Calculated properties

Calculations on SrScZn2Ga2 in P-3m1 with DFT-r2SCAN yield a formation energy of -0.55 eV per atom.

With DFT-r2SCAN, we obtain for Y2Zn3Al in Cm a formation energy of -0.50 eV per atom.

Calculations on Hf4GeC3 in Pm-3m with DFT (LDA) yield a formation energy of -0.53 eV per atom.

Calculations on Y3RuAl3Sn2 in P-62m with optB88-vdW (remark: doubtful: it includes the strain energy of another functional's geometry) yield a formation energy of -0.68 eV per atom.

With DFT-PBEsol, we obtain for Nb2PtNi in I4/mmm a formation energy of -0.43 eV per atom.

With r2SCAN+rVV10, we obtain for SbAsO4 in I4_1/a a formation energy of -1.38 eV per atom.

With SCAN, we obtain for BaAuZn2Si in I4mm (remark: doubtful: it includes the strain energy of another functional's geometry) a formation energy of -0.47 eV per atom.

With PET-OMat-S (machine-learned potential), we obtain for Au5Al3 in P4/mmm a formation energy of -0.28 eV per atom.

With SCAN, we obtain for LiTiPdTl in F-43m a formation energy of -0.44 eV per atom.

Calculations on MgPbSeS in P1 with rMS-RPBEl yield a formation energy of -0.84 eV per atom.

With r2SCAN+D3(BJ), we obtain for NaSnP in P63mc a formation energy of -0.40 eV per atom.

With DFT-HSE06, we obtain for AgSn in P4/nmm (remark: doubtful: it includes the strain energy of another functional's geometry) a formation energy of 0.10 eV per atom.